DFT results

Q: What does r2SCAN meta-GGA give for ordered Fe3Ge0.5Si0.5 (No. 123)?
A: The mean onsite force constant of the iron atoms is 167 N/m, the mean onsite force constant of the germanium atoms is 151 N/m and the mean onsite force constant of the silicon atoms is 126 N/m.

Task: estimate the HSE06 hybrid DFT result for chromium dichloride (No. 58).
Answer: optical dielectric constant 3.28, refractive index 1.81, optical birefringence 0.128, below-bandgap Fresnel reflectance 0.083 and α_e 7.27 Å³ per formula unit

Q: What does r2SCAN with spin–orbit coupling give for holes in Ba2Al2O5 (No. 74)?
A: The (PF/τ)_max (300 K) is 18 ×10¹⁰ W/(m K² s), the (PF/τ)_max (600 K) is 32 ×10¹⁰ W/(m K² s) and the (PF/τ)_max (900 K) is 36 ×10¹⁰ W/(m K² s).

Task: estimate the r2SCAN meta-GGA result for BaMg3TiN4 (Cm).
Answer: √⟨u_a²⟩ of Ba at 298 K 0.084 Å, u_rms(Ba) along b at 298 K 0.082 Å, Ba c-axis RMS displacement at 298 K 0.084 Å, √⟨u_a²⟩ of Mg at 298 K 0.075 Å, u_rms(Mg) along b at 298 K 0.070 Å and Mg c-axis RMS displacement at 298 K 0.076 Å

Q: What does r2SCAN meta-GGA give for NaSr3Be3(BO3)3F4 (R3m) (remark: signs depend on the cell's orientation)?
A: The electronic contribution to the electro-optic coefficient r22 is -0.73 pm/V, the electronic contribution to the electro-optic coefficient r33 is -0.32 pm/V, the electronic contribution to the electro-optic coefficient r13 is 0.01 pm/V and the electronic contribution to the electro-optic coefficient r51 is 0.01 pm/V.

Q: What does HSE06 with spin–orbit coupling give for holes in clinoenstatite-type magnesium metagermanate?
A: The Seebeck coefficient at 900 K and a carrier concentration of 1e+18 cm⁻³ is 787 μV K⁻¹, the Seebeck coefficient at 900 K and a carrier concentration of 1e+19 cm⁻³ is 588 μV K⁻¹, the Seebeck coefficient at 900 K and a carrier concentration of 1e+20 cm⁻³ is 390 μV K⁻¹ and the Seebeck coefficient at 900 K and a carrier concentration of 1e+21 cm⁻³ is 194 μV K⁻¹.

Q: What does r2SCAN meta-GGA give for Eu2IrGa3 (No. 194)?
A: The Eu RMS displacement per axis at 0 K is 0.037 Å, the Ir RMS displacement per axis at 0 K is 0.032 Å and the Ga RMS displacement per axis at 0 K is 0.043 Å.

Q: What does r2SCAN and r2SCAN+rVV10 give for NaI·2H2O (No. 2)?
A: The optical dielectric constant is 2.57, the vibrational part of the static dielectric constant is 2.07, the refractive index is 1.60, the optical birefringence is 0.032, the below-bandgap Fresnel reflectance is 0.054 and the α_e is 9.71 Å³ per formula unit.

Task: estimate the r2SCAN meta-GGA result for ScFeC2 (No. 129).
Answer: Sc RMS displacement per axis at 0 K 0.041 Å, Fe RMS displacement per axis at 0 K 0.038 Å and C RMS displacement per axis at 0 K 0.057 Å

Task: estimate the r2SCAN with spin–orbit coupling result for electrons in lead polonide (No. 225) (remark: The undoped crystal's own electrons and holes change the coefficient by 10 μV/K or more up to 10²⁰ per cm³ at 300 K, up to 10²⁰ at 600 K and up to 10²⁰ at 900 K, and the second set's often at heavier doping and lower temperature too. Those values, of which some even have their sign reversed, hang on the overlap, and on giving electrons and holes the same relaxation time. r2SCAN can close a real gap. HSE06 gives these bands no gap).
Answer: (PF/τ)_max (300 K) 20 ×10¹⁰ W/(m K² s), (PF/τ)_max (600 K) 63 ×10¹⁰ W/(m K² s) and (PF/τ)_max (900 K) 110 ×10¹⁰ W/(m K² s)

Task: estimate the PBEsol with spin–orbit coupling result for Pd3Te4 (Fd-3m).
Answer: superconducting gap parameter Δ 0.078 meV, London magnetic penetration depth 68 nm, superconducting coherence length 770 nm, Sommerfeld constant γ including the electron-phonon factor (1 + λ) 16 mJ/(K² mol of formula units), total DOS at the Fermi level (both spins) 0.64 per eV per atom and plasma frequency ω_p 3.5 eV

Q: What does r2SCAN and r2SCAN+rVV10 give for Te3SeO8 (P-1)?
A: The low-frequency dielectric constant is 18.

Q: What does r2SCAN meta-GGA give for hexagonal Li3P (P63/mmc)?
A: The specific heat at constant volume at 298 K is 1.59 kJ/(kg K).

Q: What does r2SCAN meta-GGA give for the S 2p core level of 2H-niobium(IV) sulfide (reference: 2H-TaS2, in space group 194)?
A: The core-electron binding energy (CEBE) measured from the VB top is 160.77 eV, the core-level shift is -0.04 eV, the initial-state contribution to the binding energy shift is -0.11 eV and the core-level shift due to final-state effects is 0.07 eV.

Q: What does r2SCAN with spin–orbit coupling give for electrons in La3MgAlS7 (P63)?
A: The Seebeck coefficient at 900 K and a carrier concentration of 1e+18 cm⁻³ is -674 μV K⁻¹, the Seebeck coefficient at 900 K and a carrier concentration of 1e+19 cm⁻³ is -476 μV K⁻¹, the Seebeck coefficient at 900 K and a carrier concentration of 1e+20 cm⁻³ is -279 μV K⁻¹ and the Seebeck coefficient at 900 K and a carrier concentration of 1e+21 cm⁻³ is -97 μV K⁻¹.

Task: estimate the r2SCAN meta-GGA result for chalcopyrite copper thiogallate.
Answer: elastic compliance sum S11 + S12 at 0 K 9.77 1/TPa, 0 K compliance matrix element S13 -5.68 1/TPa and 0 K compliance matrix element S33 15.1 1/TPa

Task: estimate the r2SCAN meta-GGA result for La5Nb2O12 (No. 12) (remark: without LO-TO splitting).
Answer: highest-frequency Γ mode without LO–TO splitting 712 cm^-1

Q: What does r2SCAN+rVV10 give for thallium tetrachloroaurate (No. 15)?
A: The specific heat at constant volume at 298 K is 0.259 kJ/(kg K).

Task: estimate the r2SCAN meta-GGA result for Nb2Pd3Se8 (Pbam) (at 300 K).
Answer: lattice thermal conductivity κ_L in the a direction 2.9 W m-1 K-1, κ_L along b 2.0 W m-1 K-1 and lattice thermal conductivity along the c axis 20 W m-1 K-1

Q: What does HSE06 with spin–orbit coupling give for ordered Sb2Te1.5Se1.5 (No. 8)?
A: The intrinsic electrical conductivity in the most conductive direction divided by the relaxation time at 300 K is 0.24 ×10¹⁸ per Ω m s, the intrinsic electrical conductivity in the most conductive direction divided by the relaxation time at 600 K is 0.86 ×10¹⁸ per Ω m s, the intrinsic electrical conductivity in the most conductive direction divided by the relaxation time at 900 K is 2.1 ×10¹⁸ per Ω m s, the undoped σ/τ along the second-best conducting axis at 300 K is 0.21 ×10¹⁸ per Ω m s, the undoped σ/τ along the second-best conducting axis at 600 K is 0.78 ×10¹⁸ per Ω m s and the undoped σ/τ along the second-best conducting axis at 900 K is 2.0 ×10¹⁸ per Ω m s.

Q: What does r2SCAN+rVV10 and r2SCAN give for BaAgBiS3 (No. 11)?
A: The vibrational frequency with the highest IR intensity is 118 cm^-1, the IR intensity of the most intense mode is 872 km/mol, the total infrared absorption intensity is 3048 km/mol and the wavenumber of the highest-lying longitudinal polar phonon is 270 cm^-1.

Q: What does r2SCAN meta-GGA give for AgVAsO6 (No. 15) (T/K = 300)?
A: The κ_L is 6.3 W m-1 K-1, the lattice thermal conductivity without isotope scattering is 6.3 W m-1 K-1, the lattice thermal conductivity at a crystallite size of 100 nm is 4.4 W m-1 K-1, the thermal diffusivity due to phonons is 2.3 mm²/s, the C_V is 2.70 MJ/(m³ K) and the heat-capacity-weighted phonon–phonon linewidth in per cent of frequency is 2.5.

Task: estimate the HSE06 with spin–orbit coupling result for Cu4SiP8 (No. 88).
Answer: intrinsic carrier concentration n_i at T = 900 K 1.7e+15 per cm³

Task: estimate the r2SCAN meta-GGA result for chalcopyrite zinc silicon diphosphide (No. 122) (T/K = 600).
Answer: cubic-to-harmonic force ratio in percent at classical thermal displacements 22, percent 4-phonon contribution to τ⁻¹ of heat-carrying phonons 12 and percentage contribution of tunneling to thermal conductivity 2